Calculated properties

Compound & Symmetry & System & Functional & Volume [Å³ per atom] \\
\hline
tetragonal ordered Cd$_{0.25}$Hg$_{0.75}$Te & I$\bar{4}$2m & - & DFT-PBEsol & 35 \\
tetragonal TiNbZn$_{2}$ & P4/mmm & +1% uniaxial strain along [100] & HSE12 & 16 \\
hexagonal Nb$_{2}$Al & P6$_{3}$/mmc & - & DFT-PBEsol & 17 \\
monoclinic YLu$_{2}$F$_{3}$Br$_{6}$ & C2/m & +0.5% uniaxial strain along [001] & optB88-vdW & 28 \\
orthorhombic FeCoNi$_{4}$ & Pmm2 & - & BEEF-vdW & 11 \\
orthorhombic NiZnGa & Imma & - & PET-OMat-S (machine-learned potential) & 15 \\
Cu3TaS3Te & R3m & - & PET-MAD-S 1.6 (machine-learned potential) & 22 \\
monoclinic NaGaAs & C2/m & at 6 GPa & HSE12 & 21 \\
tetragonal IrRu & I4$_{1}$/amd & - & DFT-PBEsol & 14 \\
monoclinic CsRbGe$_{2}$F$_{6}$ & Pm & - & N12 & 22 \\
monoclinic Hf$_{3}$SnO$_{8}$ & P2 & - & DFT-PBEsol & 12 \\
orthorhombic Ba$_{3}$Sn$_{2}$O$_{7}$ & Cmmm & -1% biaxial strain in the (001) plane & DFT-r2SCAN & 15 \\
trigonal ScAgS$_{2}$ & P3m1 & - & DFT-r2SCAN & 21 \\
ZnNbF6 & P312 & +2.4% biaxial strain in the (0001) plane & DFT-PBEsol & 13 \\
hexagonal Cu$_{3}$O & P6$_{3}$22 & - & DFT (LDA) & 11 \\
cubic AcSCl & F$\bar{4}$3m & +0.5% biaxial strain in the (111) plane & HSE12 & 29 \\